First-principles data

compound & symmetry & method & reflectance (450 nm) [%] & reflectance (550 nm) [%] & reflectance (633 nm) [%] & reflectance (650 nm) [%] \\
\hline
cubic ordered LaIn$_{0.5}$Ga$_{0.5}$ & Fm$\bar{3}$m & r2SCAN meta-GGA & 59 & 63 & 58 & 57 \\
tetragonal WPd$_{14}$Cu & P4/mmm & r2SCAN meta-GGA & 64 & 69 & 72 & 72 \\
monoclinic CaAu$_3$InAl & C2/c & r2SCAN meta-GGA & 68 & 71 & 72 & 72 \\
SrMgAu4Sn2 & R-3m & r2SCAN meta-GGA & 62 & 63 & 67 & 68 \\
orthorhombic Sc$_2$Rh$_4$GeSi & Amm2 & r2SCAN meta-GGA & 42 & 47 & 51 & 50 \\
orthorhombic Li$_2$InSn & Pmmn & r2SCAN meta-GGA & 69 & 70 & 69 & 70 \\
rhombohedral Fe$_4$CoGe$_2$ & R$\bar{3}$m & r2SCAN meta-GGA & 50 & 55 & 57 & 57 \\
Mg2Ga4Al & I4/mmm & r2SCAN meta-GGA & 71 & 71 & 68 & 66 \\
orthorhombic LaCuSi$_2$ & Cmcm & r2SCAN meta-GGA & 48 & 54 & 57 & 57 \\
MgMo6S8 & R-3 & r2SCAN meta-GGA & 39 & 46 & 46 & 46 \\
tetragonal Ba$_2$PdAu$_3$Zn$_4$ & P$\bar{4}$m2 & r2SCAN meta-GGA & 60 & 63 & 64 & 66 \\
LaY2ScIn4 & R-3m & r2SCAN meta-GGA & 58 & 59 & 61 & 61 \\